Calculations on the Ga(Si) defect in Ge₃SiC₄ (space group Pm) (1 in 4) with PET-OMAD-S (machine-learned potential) yield a substitutional energy of -0.05 eV.
Calculations on the O(Cl) defect in K₄HClBr₂ (space group P2/m) (1 in 4) with DFT-PBEsol yield a substitutional energy of 3.02 eV.